Computed values

When BaCaCu [P4/nmm] is calculated with vdW-DF-cx, the density of states within about 0.2 eV of the Fermi level is 1.007 states/eV per atom. We ran SCAN+rVV10 on AgAuSn2 [P4/mmm] (on the lattice of AgInSn2) (remark: doubtful: it relaxed to a cell whose proportions differ from the given one's by over 8%) and found that its density of states within about 0.2 eV of the Fermi level is 0.344 states/eV per atom and its mean Fermi velocity is 9.757 10⁵ m/s. We ran LAK on hexagonal TaRu$_3$ [P6$_3$/mmc] and found that its density of states within about 0.2 eV of the Fermi level is 1.128 states/eV per atom. We ran PBEsol on hexagonal Na$_2$Zn$_2$GeSn [P$\bar{6}$m2] (remark: doubtful) and found that its density of states within about 0.2 eV of the Fermi level is 0.339 states/eV per atom. When rhombohedral Ca$_2$Pt$_3$Sb [R$\bar{3}$m] is calculated with r2SCAN, the density of states within about 0.2 eV of the Fermi level is 0.403 states/eV per atom, the Drude plasma energy (mean over directions) is 5.225 eV, the Drude plasma energy (in the basal plane) is 4.077 eV, the Drude plasma energy (along c) is 6.977 eV, the resistivity times mean free path, ρλ (mean over directions) is 14.51 10⁻¹⁶ Ω m² and the resistivity times mean free path, ρλ (in the basal plane) is 20.40 10⁻¹⁶ Ω m². When trigonal Be$_2$ZnAs$_2$ [P3m1] is calculated with PBEsol, the density of states within about 0.2 eV of the Fermi level is 0.156 states/eV per atom. We ran TPSS on cubic Rh$_3$Sn [Pm$\bar{3}$m] and found that its density of states within about 0.2 eV of the Fermi level is 1.000 states/eV per atom and its mean Fermi velocity is 3.322 10⁵ m/s. When UCdNAs [R-3m] is calculated with LDA, the density of states within about 0.2 eV of the Fermi level is 1.208 states/eV per atom, the spin polarisation near the Fermi level is 51.97 % and the largest spin moment on one atom is 0.967 μB. We ran HSE06 on trigonal Hf$_4$V$_2$CN [P$\bar{3}$m1] and found that its density of states within about 0.2 eV of the Fermi level is 0.454 states/eV per atom, its spin polarisation near the Fermi level is -15.03 % and its largest spin moment on one atom is 2.129 μB. When rhombohedral VRuCoSi$_3$ [R3m] (at 12 GPa) is calculated with HSE06, the density of states within about 0.2 eV of the Fermi level is 0.377 states/eV per atom. When trigonal Hf$_3$V$_2$CN$_4$ [P3m1] is calculated with HLE17, the density of states within about 0.2 eV of the Fermi level is 0.384 states/eV per atom, the spin polarisation near the Fermi level is 29.38 % and the largest spin moment on one atom is 1.241 μB. We ran r2SCAN on In [I4/mmm] (remark: doubtful: the k-mesh, or the interpolation on it, may be too coarse) and found that its density of states within about 0.2 eV of the Fermi level is 0.409 states/eV per atom. When tetragonal Pt$_8$Ag [I4/mmm] (on the lattice of Pt8Cu) is calculated with r²SCAN+D3(BJ)-ATM+SOC, the density of states within about 0.2 eV of the Fermi level is 1.205 states/eV per atom. When orthorhombic Zr$_2$Ni$_2$Sn [Cmmm] (-0.75% biaxial strain in the (010) plane) is calculated with r2SCAN, the density of states within about 0.2 eV of the Fermi level is 0.563 states/eV per atom, the energy relative to the unstrained cell is 1.484 meV/atom and the mean in-plane stress, positive in tension is -1.822 GPa. When ScTaC2 [R3m] is calculated with HSE06, the density of states within about 0.2 eV of the Fermi level is 0.114 states/eV per atom. We ran PBEsol on tetragonal Ru$_2$Ga$_3$ [I4/mmm] (remark: doubtful) and found that its density of states within about 0.2 eV of the Fermi level is 0.411 states/eV per atom. When MoNi5 [Cmmm] (at 8 GPa) is calculated with r²SCAN+SOC, the density of states within about 0.2 eV of the Fermi level is 0.847 states/eV per atom. When tetragonal EuPdGe$_3$ [I4mm] (on the lattice of EuNiGe3) is calculated with N12, the density of states within about 0.2 eV of the Fermi level is 0.450 states/eV per atom, the spin polarisation near the Fermi level is 29.94 % and the largest spin moment on one atom is 6.562 μB. When cubic BaFeO$_3$ is calculated with r²SCAN+SOC, the density of states within about 0.2 eV of the Fermi level is 0.138 states/eV per atom, the largest spin moment on one atom is 3.450 μB and the largest orbital moment on one atom, in size is 0.015 μB. When rhombohedral Pd$_5$Sn [R32] is calculated with LDA, the density of states within about 0.2 eV of the Fermi level is 0.661 states/eV per atom. When rhombohedral CSi$_4$ [R$\bar{3}$m] is calculated with SCAN, the density of states within about 0.2 eV of the Fermi level is 0.111 states/eV per atom. When hexagonal ZrPtGa [P6$_3$/mmc] is calculated with optB88-vdW, the density of states within about 0.2 eV of the Fermi level is 0.566 states/eV per atom. When famatinite Cu$_3$SbS$_4$ [I$\bar{4}$2m] (-2% uniaxial strain along [100]) is calculated with r²SCAN+D3(BJ)+SOC, the density of states within about 0.2 eV of the Fermi level is 0.126 states/eV per atom, the energy relative to the unstrained cell is 1.212 meV/atom and the uniaxial stress, positive in tension is -1.002 GPa. We ran r2SCAN on V2NbSi2 [P4/mbm] and found that its density of states within about 0.2 eV of the Fermi level is 0.753 states/eV per atom.